rev-vdW-DF2 gives a neutral titanium vacancy (VTi) (site 1 of 2) in C5 Hf1 Ti4 (#12) (30-atom host supercell, chemical potentials taken from the elemental phases) (remark: doubtful: it includes the strain energy of another functional's geometry) a formation energy of 8.97 eV.
DFT (PBEsol) gives W2IrRh (I4/mmm) (remark: without LO-TO splitting) a highest zone-center phonon of 226 cm⁻¹.
hybrid DFT (HSE06) predicts that La6 O12 U1 (#148) has a theoretical widest gap near the Fermi level of 3.715 eV and a theoretical gap between filled and empty levels of 3.715 eV.
DFT-LDA predicts that Co substituting for Cu in Cu3AsS4 (P-43m) (1 in 12) (remark: doubtful) has a net spin moment of the cell of 1.315 μB.
DFT (PBEsol) predicts that a substitutional indium impurity at the gold site (InAu) in tetra-auricupride (AuCu) (1/16 substitution) has a density of states within about 0.4 eV of the Fermi level of 0.303 states/eV per atom.
DFT (PBEsol) predicts that Ba3 O6 V1 (#36) has a theoretical widest gap near the Fermi level of 2.358 eV and a theoretical gap between filled and empty levels of 0.000 eV.
DFT (PBEsol) predicts that a substitutional cadmium impurity at the platinum site (CdPt) in L12-ordered CrPt3 (1/24 substitution) has a substitution energy of 0.40 eV.
PET-OMat-S (machine-learned potential) predicts that Au2 In1 Sn1 (#160) has a lowest optical phonon at the zone centre (negative if imaginary) of 58.59 cm⁻¹.